Calculated properties

With PW6B95-D3(BJ)//ωB97X-D3(BJ), we obtain for the gas-phase formation of SnH₂ and SiH₃Cl from SnHCl and SiH₄ via ligand exchange (remark: not checked against measurements) an enthalpy of activation at 298 K (singlet pathway, from separated reactants) of 60.0 kJ mol⁻¹.
With ωB97M-V//ωB97X-D3(BJ), we obtain for the protolytic elimination of HCl from WO₂ClF + HF to form WO₂F₂ in the gas phase (remark: this method missed its lab check on activation energies) an enthalpy of activation at 298 K (singlet pathway, from separated reactants) of 27.8 kJ mol⁻¹.
Calculations on the gas-phase addition VOCl3 + Si2H6 → V(SiH3O)(SiH3)Cl3 with r²SCAN-D4//ωB97X-D3(BJ) (remark: not checked against measurements) yield an enthalpy of activation at 298 K (singlet pathway, from separated reactants) of 117.1 kJ mol⁻¹.
With ωB97M-V//ωB97X-D3(BJ), we obtain for the gas-phase ligand exchange B(CH3)3 + Si(CH3)3(N(CH3)2) → B(CH3)2(N(CH3)2) + Si(CH3)4 (remark: not checked against measurements) an enthalpy of activation at 298 K (singlet pathway, from separated reactants) of 134.2 kJ mol⁻¹.
With PBE0-D3(BJ)//ωB97X-D3(BJ), we obtain for the protolytic elimination of CH₄ from Al(CH₃)₂Cl + HBr to form Al(CH₃)BrCl in the gas phase (remark: the same calculation in ωB97M-V missed its lab check on activation energies) an enthalpy of activation at 298 K (singlet pathway, from separated reactants) of -8.0 kJ mol⁻¹.
With PBE0-D3(BJ)//ωB97X-D3(BJ), we obtain for the protolytic elimination of CH₄ from BCl(CH₃)₂ + HCl to form BCl₂CH₃ in the gas phase (remark: the same calculation in ωB97M-V missed its lab check on activation energies) an enthalpy of activation at 298 K (singlet pathway, from separated reactants) of 86.1 kJ mol⁻¹.
With ωB97M-V//ωB97X-D3(BJ), we obtain for the gas-phase insertion MoHCp(CO)3 + SiCl2 → Mo(SiHCl2)Cp(CO)3 (remark: this method missed its lab check on activation energies) an enthalpy of activation at 298 K (singlet pathway, from separated reactants) of 46.5 kJ mol⁻¹.
Calculations on the gas-phase abstraction Cu(P(CH3)3)Cp + H → Cu(P(CH2)(CH3)2)Cp + H2 with r²SCAN-D4//ωB97X-D3(BJ) (remark: the same calculation in ωB97M-V missed its lab check on activation energies) yield an enthalpy barrier at 298 K with respect to the free reactants on the doublet potential energy surface of 0.8 kJ mol⁻¹.
Calculations on the gas-phase reaction MoH2Cp2 + SiH(NH2)3 → MoH3Cp + Si(NH2)3(cyclo[CHCHCHCHCH]) (second reactant: a molecular model of a hydride on nitride; surface modeled: silicon nitride) with PW6B95-D3(BJ)//ωB97X-D3(BJ) (remark: not checked against measurements; the saddle lies below the separated products; another of the model's groups binds in the highest saddle, which may lie too low) yield an enthalpy of activation at 298 K (singlet pathway, from separated reactants) of 203.9 kJ mol⁻¹.
With PW6B95-D3(BJ)//ωB97X-D3(BJ), we obtain for the protolytic elimination of HF from WO(NH₂)₂F₂ + NH₃ to form WO(NH₂)₃F in the gas phase (remark: the same calculation in ωB97M-V missed its lab check on activation energies; the saddle lies below the separated products) an enthalpy of activation at 298 K (singlet pathway, from separated reactants) of 37.0 kJ mol⁻¹.
Calculations on the protolytic elimination of HCl from WOCl₄ + PH₃ to form WO(PH₂)Cl₃ in the gas phase with ωB97M-V//ωB97X-D3(BJ) (remark: this method missed its lab check on activation energies) yield an enthalpy of activation at 298 K (singlet pathway, from separated reactants) of 71.3 kJ mol⁻¹.
With r²SCAN-D4//ωB97X-D3(BJ), we obtain for the gas-phase ligand exchange SiCl3CH2CH3 + Zn(C2H5)2 → SiCl2(CH2CH3)2 + Zn(C2H5)Cl (remark: not checked against measurements) an enthalpy of activation at 298 K (singlet pathway, from separated reactants) of 86.1 kJ mol⁻¹.
Calculations on the protolytic elimination of HBr from SiBr₄ + CH₃SH to form SiBr₃SCH₃ in the gas phase with r²SCAN-D4//ωB97X-D3(BJ) (remark: the same calculation in ωB97M-V missed its lab check on activation energies; part of the path wasn't followed, so the barrier may be higher) yield an enthalpy of activation at 298 K (singlet pathway, from separated reactants) of 92.1 kJ mol⁻¹.
With ωB97M-V//ωB97X-D3(BJ), we obtain for the gas-phase protolysis MoH2Cp2 + HBr → MoHCp2Br + H2 (remark: this method missed its lab check on activation energies) an enthalpy of activation at 298 K (singlet pathway, from separated reactants) of 82.0 kJ mol⁻¹.
Calculations on gas-phase HCl activation by IrH(PF₃)₃ through oxidative addition to yield IrH₂Cl(PF₃)₃ with ωB97M-V//ωB97X-D3(BJ) (remark: this method missed its lab check on activation energies) yield an enthalpy of activation at 298 K (singlet pathway, from separated reactants) of -2.4 kJ mol⁻¹.
With ωB97M-V//ωB97X-D3(BJ), we obtain for the gas-phase reaction of RuCl₄ with HN(CH₃)₂ to form Ru(N(CH₃)₂)Cl₃ by proton transfer and HCl elimination (remark: this method missed its lab check on activation energies; a ground state's spin is unsure) an enthalpy of activation at 298 K (singlet pathway, from separated reactants) of 8.5 kJ mol⁻¹.
Calculations on the protolytic elimination of HBr from BBr₃ + H₂O₂ to form BBr₂OOH in the gas phase with ωB97M-V//ωB97X-D3(BJ) (remark: this method missed its lab check on activation energies) yield an enthalpy of activation at 298 K (singlet pathway, from separated reactants) of 36.8 kJ mol⁻¹.
With r²SCAN-D4//ωB97X-D3(BJ), we obtain for the gas-phase protolysis TaBr5 + CH3CH2OH → Ta(CH3CH2O)Br4 + HBr (remark: the same calculation in ωB97M-V missed its lab check on activation energies) an enthalpy of activation at 298 K (singlet pathway, from separated reactants) of -21.7 kJ mol⁻¹.
With PW6B95-D3(BJ)//ωB97X-D3(BJ), we obtain for the gas-phase oxidative addition Co(CH2CHCH2)(CO)2 + CH3OH → CoH(CH2CHCH2)(CH3O)(CO)2 (remark: the same calculation in ωB97M-V missed its lab check on activation energies) an enthalpy of activation at 298 K (singlet pathway, from separated reactants) of 139.4 kJ mol⁻¹.
With PW6B95-D3(BJ)//ωB97X-D3(BJ), we obtain for gas-phase silyl group transfer between SiBr₄ and Si₂Cl₆ producing SiBr₃SiCl₃ and SiBrCl₃ (remark: not checked against measurements) an enthalpy of activation at 298 K (singlet pathway, from separated reactants) of 297.2 kJ mol⁻¹.
With CCSD(T)//ωB97X-D3(BJ), we obtain for the protolytic elimination of CH₄ from B(CH₃)₃ + CH₃OH to form B(CH₃)₂(OCH₃) in the gas phase (remark: the same calculation in ωB97M-V missed its lab check on activation energies) an enthalpy of activation at 298 K (singlet pathway, from separated reactants) of 78.7 kJ mol⁻¹.
With PBE0-D3(BJ)//ωB97X-D3(BJ), we obtain for the protolytic elimination of CH₄ from Ta(CH₃)₃Cl₂ + N₂H₄ to form Ta(NH₂NH)(CH₃)₂Cl₂ in the gas phase (remark: the same calculation in ωB97M-V missed its lab check on activation energies) an enthalpy of activation at 298 K (singlet pathway, from separated reactants) of 10.0 kJ mol⁻¹.
Calculations on the gas-phase reaction of MoF₆ with CH₃C(O)OH to form Mo(CH₃C(O)O)F₅ by proton transfer and HF elimination with r²SCAN-D4//ωB97X-D3(BJ) (remark: the same calculation in ωB97M-V missed its lab check on activation energies; the saddle lies below the separated products) yield an enthalpy of activation at 298 K (singlet pathway, from separated reactants) of 27.5 kJ mol⁻¹.
Calculations on the gas-phase abstraction by CH₃ from Ir(N,N'-dimethylacetamidinate)(CO)₂, giving Ir(CH₃NC(CH₂)NCH₃)(CO)₂ + CH₄ (Me-amd: N,N'-dimethylacetamidinate) with PBE0-D3(BJ)//ωB97X-D3(BJ) (remark: the same calculation in ωB97M-V missed its lab check on activation energies) yield an enthalpy barrier at 298 K with respect to the free reactants on the doublet potential energy surface of 23.8 kJ mol⁻¹.